tetragonal Mn$_{2}$IrPtSn$_{2}$ [P$\bar{4}$m2] by TM (remark: doubtful) → energy of mixing from MnPtSn and MnIrSn in the F-43m structure 4.888 meV/atom